| formula | symmetry | theory | formation energy [eV atom⁻¹] |
|---|---|---|---|
| MgCd2Se3 | P63mc | PBE | -0.83 |